Calculated properties

[transition-state theory on rev-vdW-DF2//r2SCAN+rVV10 (no better than guessing on published processes)] clean W(110) vs. amorphous SiO2 with 4.1 OH/nm², initial uptake of (cyclopentadienyl)tris(dimethylamido)hafnium after the inhibitor aniline (100 Pa; a full layer wherever it stays), precursor at 10 Pa (remark: this method missed its lab check on sticking probabilities; first steps on ideal surfaces, not a film's selectivity; one patch of a glass that a learned potential made; the slab has a lower form; this approach missed its lab check on selectivity; uptake on W(110) is rough): log10 of the uptake rate on W(110) over that on SiO2 (150 °C) = -6.6, log10 of the uptake rate on W(110) over that on SiO2 (250 °C) = -7.5, log10 of the uptake rate on W(110) over that on SiO2 (350 °C) = -8.0